Q: What does MACE-MPA-0 (machine-learned potential) give for rhombohedral ScGa2AlS6 [R3]?
A: The elastic stiffness constant C44 is 11.65 GPa, the isotropic Poisson ratio (VRH) is 0.373, the polycrystalline longitudinal elastic wave velocity vl is 5.130 km/s, the polycrystalline shear wave velocity is 2.312 km/s and the Debye temperature from elastic constants is 289.2 K.

Task: estimate the GGA-PBE result for orthorhombic W2TeO9 [Cmmm].
Answer: electron effective mass 0.36 mₑ

Task: estimate the GGA-PBE result for trigonal YIn2N3 [P-3m1] (in the unit cell of YSc2N3).
Answer: compression modulus 223 GPa

Task: estimate the GFN1-xTB (tight binding) result for Bi3SbTe6 [C2/m].
Answer: average volume per atom 30 Å³/atom